LiAlSiS4 (I-4) was studied in HSE, where its calculated minimum direct energy gap equals 4.39 eV, its mass density equals 2.17 g/cm³ and its formation energy ΔEcp relative to the most competing phases equals 33 meV per atom.